First-principles data

Calculations on Ni–ring bond cleavage in Ni(cyclo[CCHCHCHCH])(NO)* on Ni(111) to give adsorbed Ni(NO) and adsorbed cyclo[CCHCHCHCH] with rev-vdW-DF2 (remark: this method puts whole depositions too far uphill; a ligand is bound by another atom than usual) yield a reaction energy (each species adsorbed separately) of 1.14 eV.